Calculated properties

formula, functional, "shortest Ru-Si distance (adsorbate Ru, surface Si) [angstrom]", shortest adsorbate-surface Ru-Ru bond length [angstrom], "shortest H-Ru distance (adsorbate H, surface Ru) [angstrom]", longest Ru-P bond length in the adsorbate [angstrom], longest F-P bond length in the adsorbate [angstrom], adsorbate Ru–H bond length [angstrom]
adsorbed RuH(PF3)2 on the Ru/Si-terminated (110) surface of CsCl-type RuSi, rev-vdW-DF2, 2.32, 2.85, 1.79, 2.21, 1.59, 1.79